When a hydroxyl's O at interstitial H (charge +1) in amorphous In-Ga-O with In:Ga = 2:1 is calculated with HSE06 ΔSCF on r²SCAN geometries (remark: a learned potential made the glass; some sites include a lasting rearrangement of the glass), the 1-sigma scatter of the oxygen 1s core-electron binding energy shift (ΔCEBE) across 33 sites is 0.33 eV. When a hydroxyl's O at interstitial H (charge -1; with two electrons trapped on metals) in amorphous InGaZnO4 with a low mass density of 4.75 g cm⁻³ is calculated with HSE06 ΔSCF on r²SCAN geometries (remark: a learned potential made the glass; some sites may ionize in a larger cell; some sites aren't minima in HSE06; some sites include a lasting rearrangement of the glass; most sites are probably less stable than at charge +1), the 1-sigma scatter of the oxygen 1s core-electron binding energy shift (ΔCEBE) across 34 sites is 0.53 eV. When a hydroxyl's O at interstitial H (charge -1; with two electrons trapped on metals) in In-Ga-Zn oxide (amorphous, 1:2:1 metal atomic ratio) is calculated with r²SCAN ΔSCF (remark: a learned potential made the glass; some sites may ionize in a larger cell; most sites include a lasting rearrangement of the glass; most sites are probably less stable than at charge +1), the 1-sigma scatter of the oxygen 1s core-electron binding energy shift (ΔCEBE) across 33 sites is 0.58 eV. When a hydroxyl's O at an O vacancy holding two H (charge +2) in In-Ga-Zn oxide (amorphous, 2:1:3 metal atomic ratio) is calculated with LAK ΔSCF on r²SCAN geometries (remark: a learned potential made the glass; some sites include a lasting rearrangement of the glass), the 1-sigma scatter of the oxygen 1s core-electron binding energy shift (ΔCEBE) across 7 sites is 0.39 eV. We ran HSE06 ΔSCF on r²SCAN geometries on a hydroxyl's O at interstitial H (charge +1) in amorphous Ga-Zn oxide (Ga:Zn = 1:2) (remark: a learned potential made the glass; most sites include a lasting rearrangement of the glass) and found that its 1-sigma scatter of the oxygen 1s core-electron binding energy shift (ΔCEBE) across 27 sites is 0.49 eV. We ran LAK ΔSCF on r²SCAN geometries on the O atom (of those within 4 Å) whose 1s level changes most at interstitial H (charge -1) in In-Ga-Zn oxide (amorphous, 2:1:1 metal atomic ratio) (remark: not checked against measurements; a learned potential made the glass; some sites aren't minima in HSE06; some sites include a lasting rearrangement of the glass; most sites probably have a lower form) and found that its 1-sigma scatter of the oxygen 1s core-electron binding energy shift (ΔCEBE) across 32 sites is 0.39 eV. When the O atom (of those within 4 Å) whose 1s level changes most at an O vacancy (charge +2) in amorphous In-Ga-Zn oxide (In:Ga:Zn = 1:1:2) is calculated with HSE06 ΔSCF on r²SCAN geometries (remark: not checked against measurements; a learned potential made the glass; some sites aren't minima in HSE06; most sites include a lasting rearrangement of the glass), the 1-sigma scatter of the oxygen 1s core-electron binding energy shift (ΔCEBE) across 35 sites is 0.49 eV. We ran r²SCAN ΔSCF on a hydroxyl's O at interstitial H (charge +1) in In-Ga-Zn oxide (amorphous, 1:4:1 metal atomic ratio) (remark: a learned potential made the glass; some sites include a lasting rearrangement of the glass) and found that its 1-sigma scatter of the oxygen 1s core-electron binding energy shift (ΔCEBE) across 32 sites is 0.36 eV.